| formula | symmetry | system | functional | average DOS within approximately ±0.4 eV of the Fermi level [states/eV per atom] |
|---|---|---|---|---|
| BaCuGa3 | I4mm | - | PBEsol | 0.443 |
| NiZnAs | F-43m | neutral Ni-on-As antisite, 24-atom simulation cell | BLYP | 0.525 |
| RuPt2CuAl2 | P-4m2 | neutral Cu-on-Pt antisite, 24-atom simulation cell | LDA | 0.676 |
| ScZr9Al2 | P4/mmm | neutral Al interstitial, 24-atom cell | v2-sregTM | 1.019 |
| YZr11 | P6/mmm | neutral Zr-site vacancy (next to 2 Y and 10 Zr), 36-atom simulation cell | HSE06 | 0.918 |
| Ru4Rh5 | I4/mmm | neutral O interstitial defect, 27-atom simulation cell | AM05 | 0.953 |
| AgCuTl2Cl6 | I4/mmm | neutral Tl-on-Cl antisite (site 2 of 2), 30-atom simulation cell | BLYP | 0.252 |
| Hf2Ge | I4/mcm | - | rev-vdW-DF2 | 0.409 |